La<sub>2</sub>Ag<sub>2</sub>SiSn (#156), neutral N interstitial defect (N<sub>i</sub>), 24-atom simulation cell, with respect to the elemental phases by HSE (remark: doubtful: it includes the strain energy of another functional's geometry) => defect formation energy -0.66 eV
BaIrNiSi<sub>2</sub> (100) surface (#119), 8.0 Å thick by r²SCAN => workfunction 3.18 eV
Mg<sub>2</sub>SeS (#115) by MS1 => volume per atom 24.6 A^3/atom
MgZr<sub>2</sub>In (#139) by GGA-PBEsol => electronic DOS in a window of about ±0.2 eV centered on the Fermi energy 0.912 states/eV per atom, average Fermi velocity 3.772 10⁵ m/s, Voigt–Reuss–Hill shear modulus 36.81 GPa, E<sub>Hill</sub> 96.94 GPa, elastic stiffness constant C<sub>11</sub> 130.2 GPa, elastic stiffness constant C<sub>12</sub> 62.57 GPa
Sc<sub>3</sub>Pd<sub>12</sub>Sb (#123), neutral Sc vacancy (V<sub>Sc</sub>) (site 1 of 2), 32 atoms per supercell by r²SCAN+SOC => electronic DOS in a window of about ±0.4 eV centered on the Fermi energy 0.618 states/eV per atom
rocksalt tin(II) telluride, substitutional Co on the Sn site (Co<sub>Sn</sub>), 1 out of 16 by r²SCAN => substitution energy E<sub>sub</sub> 1.26 eV
MnPt<sub>7</sub>Ge<sub>2</sub>Bi<sub>2</sub> (#139), neutral Mn antisite on the Ge site (Mn<sub>Ge</sub>), 24-atom simulation cell, with respect to the elemental phases by r²SCAN => defect formation energy 1.18 eV
In4Ga4SeSTe6 (Pm, No. 6) by PET-MAD-S 1.6 (machine-learned potential) => volume per atom 26.3 A^3/atom
InAl<sub>7</sub>As<sub>7</sub>Sb (#8) by r²SCAN => unit-cell edge length a 13.54 angstrom, b-axis length 4.096 angstrom, lattice parameter c 14.21 angstrom
Ba<sub>2</sub>Ir<sub>2</sub>BGe<sub>2</sub> (010) surface (#12), 6.4 Å thick by r²SCAN+SOC (remark: doubtful: it includes the strain energy of another functional's geometry) => specific surface energy 1.10 J/m^2
AlIn (#51) by HSE => electronic DOS in a window of about ±0.4 eV centered on the Fermi energy 0.411 states/eV per atom
tetragonal silver indium sulfide, substitutional Se on the In site (Se<sub>In</sub>), 1 out of 8 by r²SCAN => lattice parameter c 11.36 angstrom, average distance from the dopant site to its 4 nearest neighbors 2.598 angstrom, atomic volume change ΔΩ/Ω<sub>0</sub> -0.352 %
ScNi (110) surface (#221), 13.3 Å thick by HSE => workfunction 3.54 eV
1T-niobium ditelluride (#164), substitutional Sn on the Te site (Sn<sub>Te</sub>), dopant: Sn, 12.5% by rVV10 => electronic DOS in a window of about ±0.4 eV centered on the Fermi energy 0.707 states/eV per atom
Sc8Te3Se5 (Imm2) by PET-MAD-S 1.6 (machine-learned potential) => volume per atom 22.3 A^3/atom
Ni<sub>2</sub>AuSn<sub>4</sub> (#166), substitutional Zn on the Ni site (Zn<sub>Ni</sub>), 1 out of 8 by WC => electronic DOS in a window of about ±0.4 eV centered on the Fermi energy 0.395 states/eV per atom